DFT results

Q: What does r2SCAN give for an iridium interstitial defect (Ir_i) in 4H-SiC in P6_3mc (4H structure, net charge +1) (remark: such values missed their lab check)?
A: The initial-state C 1s core-level shift ΔE_B with respect to the perfect crystal for the atom at 1.8 Å from the defect centre is 1.32 eV, the initial-state C 1s core-level shift (CLS) in binding energy vs. pristine bulk, mean over 2 atoms 2.2 Å from the defect centre is 1.30 eV, the initial-state C 1s core-level shift (CLS) in binding energy vs. pristine bulk, mean over 2 atoms 3.0 Å from the defect centre is 0.36 eV, the initial-state C 1s core-level shift (CLS) in binding energy vs. pristine bulk, mean over 2 atoms 3.2 Å from the defect centre is 0.55 eV and the initial-state C 1s core-level shift ΔE_B with respect to the perfect crystal for the atom at 3.3 Å from the defect centre is 0.32 eV.